Calculated properties

bare Ir(111), C atom (bonded to 3 H and O; one of 4 alike) of intact adsorbed Ti(OMe)4, coverage 0.98 per nm² / RPBE ΔSCF on r²SCAN+rVV10 geometries (remark: its lab check passed, but had no case like this) / binding energy of the C 1s photoemission line (zero at the Fermi level, calibrated using one measured line): 285.97 eV
gaseous Zn(OH)(iPr-amd), name: (N,N'-diisopropylacetamidinato)(hydroxo)zinc / binary-encounter-Bethe (BEB) theory on Hartree-Fock orbitals with an ωB97M-V threshold (remark: this method missed its lab check) / maximum total electron-impact ionization cross section: 27.7 Å²
Ru(0001) with one fcc-bound H atom per top-layer Ru atom, N atom (in a molecule with no bond to the surface; bonded to 2 C and Hf; one of 3 alike) of intact adsorbed HfCp(NMe2)3, adsorbed at a surface density of 0.99 × 10¹⁴ per cm² / r²SCAN on r²SCAN+rVV10 geometries (remark: at best metastable, as a reacted form is lower) / Bader charge on N in the ground state: -1.28 e / Bader charge of N with the core hole (hole charge included): -1.19 e / Bader electrons gained by the adsorbate upon core-hole creation (overestimates the charge transfer): 0.30 / difference between the highest and lowest initial-state N 1s shifts of like atoms: 0.27 eV
gaseous Ni(CO)2(NCMe), name: (acetonitrile)dicarbonylnickel / G0W0@ωB97X-D3(BJ)//ωB97X-D3(BJ) (remark: not checked against measurements) / electron binding energy of occupied level 7, numbered downward from the highest with degenerate levels taken together: 13.6 eV / electron binding energy of occupied level 8, numbered downward from the highest with degenerate levels taken together: 14.9 eV / electron binding energy of occupied level 9, numbered downward from the highest with degenerate levels taken together: 15.6 eV / electron binding energy of occupied level 10, numbered downward from the highest with degenerate levels taken together: 15.8 eV / electron binding energy of occupied level 11, numbered downward from the highest with degenerate levels taken together: 16.1 eV / electron binding energy of occupied level 12, numbered downward from the highest with degenerate levels taken together: 16.3 eV
SiH₃Cl on nickel-terminated δ-Ni₂Si(100) (axes b < a < c) with a pre-existing chlorine coverage of 5.7 atoms per nm², supercell area of 1.05 nm² / optB88-vdW//rev-vdW-DF2 (remark: the same calculation in rev-vdW-DF2 missed its lab check on clean surfaces; the layer rearranges into a higher form than its reference, and a lower one may exist) / E_ad (negative = bound): -1.32 eV
Si₃N₄/Si(111) stack, N atom (bonded to 3 Si at 1.69 to 1.77 Å; 3.5 Å from the defect's centre; 0.7 Å into the amorphous Si3N4 from the interface) at an N vacancy (charge +1; 1.2 Å into the amorphous Si3N4 from the interface) in a stack / HSE06 ΔSCF (remark: atoms' shifts narrowly missed their lab check; one small model of the interface; atoms move off their sites) / ΔE_B(N 1s) referenced to the average line position inside the a-Si₃N₄ layer without the defect: 0.27 eV
amorphous Ga-Zn oxide (Ga:Zn = 2:1), O atom (bonded to 2 Ga and 1 Zn; 3.40 Å from the defect) at interstitial H (charge +1; as a hydroxyl; nearest metals Zn at 2.4 Å, Ga at 2.4 Å, Ga at 2.6 Å, Zn at 2.6 Å and Ga at 2.8 Å) / r2SCAN (remark: not checked against measurements; a learned potential made the glass; includes a lasting rearrangement of the glass; without the cell's charged background, about 0.2 eV higher per unit of positive charge; with the core hole its sign may differ) / O 1s BE shift (initial state only) vs. mean O BE of the defect-free film: -0.09 eV / defect-induced initial-state shift in the O 1s binding energy of the same atom: 0.05 eV
pristine monoclinic HfO₂(001), Si atom (in H7NSi3; bonded to 2 H and N, and to O of the surface; one of 2 alike) of reacted trisilylamine (split into H8NSi3 (on Hf and O) and H (on Hf)), adsorbed at a surface density of 0.95 × 10¹⁴ per cm² / HSE06 ΔSCF on r²SCAN+rVV10 geometries (remark: not checked against measurements; the surface is metastable, as it has a lower form; other products may be lower) / shift in Si 2p3/2 binding energy from that of Si bonded to 3 H and N in SiH₃(NSi₂H₆) vapor: -0.13 eV
amorphous Ga2O3, O atom (bonded to 3 Ga at 1.84 to 2.02 Å), defect-free, quenched sample 5 / LAK on r²SCAN geometries (remark: such values missed their lab check; a learned potential made the glass) / ¹⁷O quadrupole coupling constant (C_Q): 5.48 MHz
CHCHCHCHC* → CHCHCHC* + CH* on the Si-terminated HfSi(210) surface (b < c < a) / optB88-vdW//rev-vdW-DF2 (remark: the same calculation in rev-vdW-DF2 missed its lab check; the barrier may be too low, as DFT didn't follow the whole path) / E_TS − E_IS, with the adsorbed reactant as initial state: 1.11 eV
reactant complex of the gas-phase protolysis Cu(hfac)(cod) + HCl → Cu(cod)Cl + Hhfac, singlet; Hhfac: hexafluoroacetylacetone (enol), cod: 1,5-cyclooctadiene, hfac: hexafluoroacetylacetonate / PBE0-D3(BJ)//ωB97X-D3(BJ) (remark: not checked against measurements) / ΔH_298 with respect to the isolated reactants: -30.6 kJ/mol
amorphous In-Ga oxide (In:Ga = 1:1), mean spectrum of 8 random O atoms, defect-free, quenched sample 7, 1 eV broadening, energy scale calibrated to ZnO's measured peak / r²SCAN with half a core hole (remark: not checked against measurements; a learned potential made the glass) / maximum cross-section σ_max of the 1st of 2 O K-edge absorption peaks: 0.98 Mb / oxygen K-edge photoabsorption cross section at peak 2 of 2: 0.91 Mb